Calculated properties

1. Sc2GaB2 (scandium gallium boride) (P4/mbm, tetragonal): DFT-r2SCAN density 4.54 g/cm³, energy above competing phases 221 meV/atom, cohesive energy 5.25 eV/atom, states at Fermi level 0.35 per eV per atom
2. Ce6Fe2Ga (Immm): DFT-r2SCAN volume 26.4 Å³ per atom